Crystal; Space group; System; Method; Remark; Work function [eV]
TaFeGe; P63mc; (11-20) surface, 6.1 Å film; HSE06; doubtful; 4.6